Q: What does HSE06 hybrid DFT give for neutral La on the Ag site in La-Ag-Zn compound La5Ag2Zn [No. 140] (32-atom cell, from the pure elements) (remark: doubtful: it includes the strain energy of another functional's geometry)?
A: The formation energy is 0.78 eV.

Task: estimate the MACE-MPA-0 (machine-learned potential) result for neutral Te on the W site in titanium tungsten molybdenum telluride Ti2WMoTe8 [No. 187] (48-atom cell, from the pure elements) (remark: doubtful: it includes the strain energy of another functional's geometry).
Answer: formation energy 1.82 eV

Q: What does DFT (PBEsol) give for neutral Cu on the Ge site in calcium yttrium copper germanide CaYCu2Ge2 [No. 164] (24-atom cell, from the pure elements) (remark: doubtful)?
A: The formation energy is 1.50 eV.

Q: What does r2SCAN meta-GGA give for a neutral native In interstitial in In-Au-Ni-Sn compound InAuNiSn [No. 156] (36-atom cell, from the pure elements)?
A: The formation energy is 0.88 eV.

Task: estimate the PET-OMat-S (machine-learned potential) result for a neutral vacancy on the Rb sublattice in cesium rubidium silver arsenide CsRb2Ag3As2 [No. 166] (32-atom cell, from the pure elements).
Answer: formation energy 0.99 eV

Q: What does HSE06 hybrid DFT give for a neutral vacancy on the F sublattice (next to 1 Hg and 2 Li) in HgLi2HF6 [No. 12] (30-atom cell, from the pure elements) (remark: doubtful: it includes the strain energy of another functional's geometry)?
A: The formation energy is 0.29 eV.

Task: estimate the DFT (PBEsol) result for a neutral vacancy on the Rh sublattice in magnesium rhodium zinc oxide MgRh3Zn2O8 [No. 166] (28-atom cell, from the pure elements).
Answer: formation energy 3.04 eV

Q: What does SevenNet-l3i5 (machine-learned potential) give for a neutral Co-on-Si antisite (site 2 of 3) in Zr2Co3Si5 [C2/c] (40-atom cell, from the pure elements)?
A: The formation energy is 0.05 eV.

Q: What does PBEsol+SOC give for a neutral vacancy on the Si sublattice (next to 2 Ge and 2 Sn) in Sn2SiGe3 [No. 1] (24-atom cell, from the pure elements) (remark: doubtful: it includes the strain energy of another functional's geometry)?
A: The formation energy is 1.26 eV.

Task: estimate the HSE06 hybrid DFT result for a neutral Rh-on-Mg antisite in MgRh2Zn [P4/mmm] (32-atom cell, from the pure elements) (remark: doubtful: it includes the strain energy of another functional's geometry).
Answer: formation energy 1.98 eV

Q: What does optB88-vdW give for a neutral Sb vacancy (5-fold site) in Sr2YRh4Sb3 [P-4m2] (30-atom cell, from the pure elements) (remark: doubtful: it includes the strain energy of another functional's geometry)?
A: The formation energy is 3.07 eV.

Task: estimate the r2SCAN meta-GGA result for a neutral Si-on-Te antisite (site 2 of 2) in Y6SiTe3S2 [C2/m] (36-atom cell, from the pure elements).
Answer: formation energy 1.55 eV